compound; space group; functional; average distance d_avg from Mo to the 15 nearest atoms [angstrom]
TiMoSi; Ima2; r²SCAN; 2.936